Computed values

| Formula | Theory | γ_int [J/m^2] |
|---|---|---|
| film of Ag on AlP(001) | r²SCAN | 1.20 |
| GdSi on Si(001), with segregated Ga | r²SCAN | 0.741 |
| Ta on BP(110) | r²SCAN | 0.556 |
| film of Ca on SiGe(110) | r²SCAN | -1.42 |
| film of V on InAlP2(001) | r²SCAN | -0.315 |
| film of Cr3Si on AlGaSb2(001) | r²SCAN | 2.07 |
| TaB2 on AlP(001) | r²SCAN | 1.11 |
| film of TaGe2 on BeTe(110) | r²SCAN | 1.08 |